Al4SbP3 [P-43m], +2% uniaxial strain along [001]; PBEsol; lowest optical phonon frequency at Γ (imaginary shown as negative): 96.88 cm⁻¹
ordered Ga0.5Al0.5P [P-4m2], +1.5% uniaxial strain along [001]; PBEsol; lowest optical phonon frequency at Γ (imaginary shown as negative): 117.3 cm⁻¹; ⟨ε∞⟩: 9.483; static refractive index n(0) averaged over directions: 3.079